When the elementary step CCHCHCCHC* → CHCCHCHC* + C* over Rh(111) in the presence of 6.0 preadsorbed O* per nm² (slab cell with a surface area of 1.01 nm²) is calculated with optB88-vdW//rev-vdW-DF2 (remark: the same calculation in rev-vdW-DF2 missed its lab check on clean surfaces' barriers; the layer rearranges into a higher form than its reference, and a lower one may exist), the activation barrier relative to the adsorbed reactant is 1.44 eV, the transition-state energy relative to the separately adsorbed products is 0.97 eV and the ΔETS relative to the clean surface (gas-phase reference for both) is 1.26 eV.
When h-BN-like AlN with 41.7% Cr substitution on the cation sublattice, layers constrained to be planar (relaxed lattice parameters and positions (zero stress), one Al28Cr20N48 SQS, no configurational averaging) is calculated with DFT-r2SCAN (remark: not checked against measurements; an electronic state is unsure; a structure has almost no gap, so the k-mesh may be too coarse; sensitive to the k-mesh or electronic state), the energy relative to the wurtzite phase is 6.8 meV per formula unit.
We ran rev-vdW-DF2//r²SCAN+rVV10 on the reaction HfH* + F* + H2(g) → HfH2* + HF(g) at a top Hf atom (originally bonded to 6 F) on HfF4(100) surface (1.52 nm² slab cell) (remark: not checked against measurements) and found that its ΔE_rxn for the ligand-uptake step is 2.07 eV.
We ran r²SCAN on r²SCAN+rVV10 geometries on one HF molecule in glassy phosphosilicate network of composition Si32P4O74 with 0.125 P atoms per Si (site of lowest insertion energy in one supercell, nearest atom of the unperturbed glass 2.25 Å from its center, tightest contact H–O 1.48 Å) (remark: not checked against measurements; the glass is a bond-switching model) and found that its E(host + dissolved gas) − E(host) − E(free gas) is -0.65 eV.
When the transition state of the gas-phase reaction Hf(CH3O)(MeCp)2(CH3) + SiH3OH → Hf(OSiH3)(CH3O)(MeCp)2 + CH4 (singlet path; second reactant: a molecular model of a lone silanol, in its smallest model; surface modeled: silica) is calculated with ωB97X-D3(BJ), the imaginary frequency ν‡ (absolute value) is 1035 1/cm, the internuclear distance R(Hf–H) of the additional bond between the two reactant fragments is 2.17 angstrom, the MBO(Hf–H) for the additional bond between reactants 1 and 2 is 0.19, the internuclear distance R(O–Si) of the additional bond between the two reactant fragments is 2.14 angstrom, the MBO(O–Si) for the additional bond between reactants 1 and 2 is 0.33 and the Hirshfeld group charge Q of the atoms originating from the first reactant is 0.22 e.
When the indium–vacancy complex (In_Hf–V_O) in monoclinic HfO2 (O site, CN = 3 (Hf), d_avg = 2.08 Å, M = 1 μB (q = +2), 0 μB (q = +1)) is calculated with DFT-HSE06, the mass-weighted structural difference ΔQ = (Σ mi ΔR_i²)^½ between charge states +2 and +1 is 3.19 amu^½ Å and the largest atomic displacement between the +2 and +1 charge states is 0.26 angstrom.
We ran rev-vdW-DF2 on MoBr2 adsorbed on Mo(110) and found that its minimum Mo(ads)-Mo(surf) bond distance is 2.45 angstrom, its shortest Br–Mo bond length between adsorbate and surface is 2.67 angstrom and its Mo–Br bond length in the adsorbate is 2.54 angstrom.
When the gas-phase dissociation MoCpMe(CO) → MoCp(CO) + CH3 is calculated with r²SCAN-D4//ωB97X-D3(BJ) (remark: not checked against measurements; a ground state's spin is unsure), the 0 K bond dissociation energy is 2.38 eV.
We ran ωB97M-V/SMD//B3LYP-D4 on Si-C bond breaking by HF2⁻ in the water-solvated SiF3-CH3 cluster model of a low-permittivity organosilicate (2 additional explicit H₂O, etchant at 1 mol L⁻¹, associative reaction path) (remark: this method missed its lab check) and found that its Eel(product complex) − Eel(separated reactants) is -180.5 kJ mol⁻¹.
We ran DFT-HSE06 on CsCl-type CaPd (at the r2SCAN equilibrium geometry) and found that its ρ₀ × λ, isotropic constant electron mean free path is 15.6 ×10⁻¹⁶ Ω m².
We ran rev-vdW-DF2 on the dissociation of adsorbed CHNH into adsorbed CH and NH on the Si-terminated (112) surface of tetragonal MoSi2 and found that its carbon-nitrogen distance in the activated complex (bond being broken) is 1.83 angstrom, its TS imaginary mode frequency with a frozen slab (absolute value) is 504 1/cm, its net adsorbate charge at the transition state from Bader analysis is -2.11 e and its ZPE(TS) − ZPE(reactant state) is -0.06 eV.
We ran PBEsol (partly with r²SCAN force constants) + T-matrix and Boltzmann transport on an antimony-for-boron substitution in cubic BP (1E20 defects/cc, defect charge +2, free-carrier scattering off) (remark: the same calculation in r2SCAN missed its lab check on dopants that give free carriers; from a small supercell, whose images affect the defect strongly) and found that its average phonon-defect scattering rate at 1.5 THz due to force-constant changes only is 0.035 ns⁻¹, its average phonon-defect scattering rate at 2 THz due to force-constant changes only is 0.12 ns⁻¹, its average phonon-defect scattering rate at 3 THz due to force-constant changes only is 0.68 ns⁻¹, its average phonon-defect scattering rate at 4 THz due to force-constant changes only is 2.8 ns⁻¹, its average phonon-defect scattering rate at 6 THz due to force-constant changes only is 74 ns⁻¹ and its average phonon-defect scattering rate at 8 THz due to force-constant changes only is 120 ns⁻¹.
We ran r²SCAN+rVV10 on single Li adatom on a free-standing pristine 1T-TiS2 monolayer (at its final position after adsorption) and found that its Bader charge on the Li atom is 0.91 e, its Hirshfeld spin population of Li, N↑ − N↓ is 0.00 μ_B, its total magnetic moment is 0 μ_B and its minimum Li–S separation is 2.37 angstrom.
We ran HSE06 on r²SCAN+rVV10 geometries on cation–anion codoped Pca2₁ HfO2 (Y on 12.5% of cation sites, F on 6.25% of anion sites) (relaxed lattice parameters and positions (zero stress), one Hf28Y4O60F4 SQS, no configurational averaging) (remark: not checked against measurements) and found that its theoretical band gap (counting any defect levels) is 6.1 eV.
When the reaction Y-O + HF → Y-F + H-O of one molecule with one Y-O bond in amorphous Y2Si2O7 (at one 2.44 Å bond picked as typical, with the attacked Y bonded to 7 O, and the leaving O to 1 Si and 2 Y at angles of 102° and 136° to the bond, before the molecule comes) is calculated with r²SCAN+rVV10 (remark: a learned potential made the glass), the attacked-Y Bader charge is 2.30 e and the Bader charge q(O) of the leaving atom is -1.56 e.
When the O2 interstitial in amorphous In-Ga oxide with a cation ratio of In:Ga = 1:5 (site beside a cavity, triplet O2 when q = 0, metal-bonded through only one O, O–Ga bond length 2.34 Å) is calculated with DFT-r2SCAN (remark: a learned potential made the glass; not checked against measurements, and a related check on crystals missed; one site in one model), the E_CBM - E(0/2-) is 0.81 eV, the E_CBM - E(0/-) is 1.09 eV and the E_CBM - E(-/2-) is 0.52 eV.